Computed values

single Mo adatom at a close-packed step on Mo(110) with 50% Si in the edge row, at every other site by r2SCAN+rVV10 (remark: the adatom is metastable, as it's lower once it enters or rearranges the surface; the slab's magnetism may be an artefact; the added element's arrangement is assumed) => energy at the step's foot relative to the terrace -0.396 eV
lone iridium adatom at a B step on Ir(111) whose edge has silicon in every second site by RPBE (remark: the adatom is metastable, as it's lower once it enters or rearranges the surface; the added element's arrangement is assumed) => energy at the step's foot relative to the terrace -1.151 eV
a single Ru adatom at a B step (with a triangular microfacet), with Cu in every third site of its edge, of Ru(0001) by DFT-PBEsol (remark: functionals disagree on its spin; the added element's arrangement is assumed) => energy at the step's foot relative to the terrace -0.621 eV
a single Cu adatom at a close-packed step, with Sb in every second site of its edge, of Cu(100) by RPBE (remark: the adatom is metastable, as it's lower once it enters or rearranges the surface; the added element's arrangement is assumed) => energy at the step's foot relative to the terrace -0.193 eV
lone Pt adatom at a B-type step edge on the Pt(111) surface by RPBE (remark: the program warned about an electronic state) => energy at the step's foot relative to the terrace -0.665 eV
a single Ta adatom at an A step (with a square microfacet) of Co(0001) by r2SCAN+rVV10 => energy at the step's foot relative to the terrace -0.771 eV
lone rhodium adatom at an A step on Rh(111) whose edge has cobalt in every second site by r2SCAN+rVV10 (remark: the added element's arrangement is assumed) => energy at the step's foot relative to the terrace -1.224 eV
single W atom adsorbed at an A-type, square-microfaceted step of Al(111) by DFT-PBEsol (remark: the adatom is metastable, as it's lower once it enters or rearranges the surface) => energy at the step's foot relative to the terrace -1.896 eV
lone Ni adatom at an A-type step edge on the Ni(111) surface by RPBE => energy at the step's foot relative to the terrace -0.807 eV
isolated Pd adatom at a close-packed step edge of W(110) by RPBE => energy at the step's foot relative to the terrace -0.134 eV
isolated Cu atom adsorbed at the B-type ledge of Au(111) (triangular microfacet geometry) by DFT-PBEsol => energy at the step's foot relative to the terrace -0.632 eV
Ag/Ag(100), single adatom at a close-packed step by RPBE => energy at the step's foot relative to the terrace -0.166 eV
isolated Cu adatom at a close-packed step edge of Ta(110) by RPBE => energy at the step's foot relative to the terrace -0.265 eV